DFT results

TlCo2O4 (space group P21/m, monoclinic) / DFT (r2SCAN) (remark: the magnetic order is undecided) / max. atomic moment 0.35 μB / magnetization 0.00 T / abs((N_↑ − N_↓)/(N_↑ + N_↓)) at EF 0.00 % / magnetic energy difference ΔE = E_other − EFM (lowest-energy other order) -1.4 meV per magnetic atom